Calculated properties

We ran RPA@PBEsol//r²SCAN+rVV10 on HCl on TiN(111) with θ(O) = 1 ML in the next N lattice positions and θ(H) = 1/3 ML on top of the O (adsorbed without dissociation, 1.08/nm²) (remark: not checked against measurements; an idealized termination) and found that its binding energy to the surface (negative if bound) is -0.34 eV.